DFT results

Q: What does r²SCAN+rVV10 give for CaYbAsCl (R3m)?
A: The unscreened plasma energy of free electrons is 0.68 eV, the least unscreened plasma energy over polarisations is 0.62 eV, the lowest plasmon is 9.43 eV, the sunlight absorbed by an opaque piece is 78 %, the daylight through a 10 nm film is 69 % and the width of hyperbolic range is 0.00 eV.

Q: What does DFT (r2SCAN) give for As1 B2 Mo5 (I4/mcm)?
A: The mean Bader basin volume (Mo) is 13.7 Å³, the mean Bader basin volume (B) is 9.0 Å³ and the mean Bader basin volume (As) is 16.1 Å³.

Q: What does r²SCAN+SOC give for Zn2SiTe4 (I-42m)?
A: The r2SCAN gap with the coupling is 1.31 eV.

Q: What does r²SCAN+rVV10 give for Cs2ZrAs2 (Ibam)?
A: The formation energy is -0.89 eV per atom.

Task: estimate the DFT (r2SCAN) result for B2 Co2 Mg1 (I4/mmm).
Answer: volume 9.6 Å³ per atom

Q: What does DFT (r2SCAN) give for Ba6Sc2Al4O15 (P2/c)?
A: The field gradient Vzz (Sc) is 5.10 ×10²¹ V/m², the field gradient's asymmetry (Sc) is 0.25, the quadrupole coupling size (Sc) is 27.1 MHz and the highest NQR line (Sc) is 5.78 MHz.

Task: estimate the DFT (r2SCAN) result for Ag1 Cu7 (C2/m).
Answer: resistivity times mean free path along worst axis 7.76 ×10⁻¹⁶ Ω m²

Task: estimate the r²SCAN+U+rVV10 shifted to the HSE06 gap result for TlSn2VCl8 (P-1).
Answer: refractive index at long wavelengths 2.04, electronic permittivity 4.15, refractive index at 589 nm 2.11, birefringence at long wavelengths 0.104, birefringence at 589 nm 0.126 and onset of direct absorption at 1 per μm 3.03 eV

Task: estimate the r²SCAN+rVV10 shifted to the HSE06 gap result for Cs3 Li1 Pa2 Se6 (C2/m).
Answer: refractive index at long wavelengths 2.17, electronic permittivity 4.69, refractive index at 589 nm 2.28, birefringence at long wavelengths 0.063, birefringence at 589 nm 0.076 and onset of direct absorption at 1 per μm 2.30 eV

Q: What does DFT (r2SCAN) give for HfCoIn (Cmcm)?
A: The electrons per atom (filled shells, In 5p) is 2.2 and the band centre from the Fermi level (filled shells, In 5p) is -3.36 eV.

Task: estimate the DFT (r2SCAN) result for CaYNi2In4 (Amm2).
Answer: formation energy -0.48 eV per atom

Q: What does DFT (r2SCAN) give for N2 Ti4 Zr1 (R3̄m)?
A: The resistivity times mean free path along worst axis is 52.4 ×10⁻¹⁶ Ω m².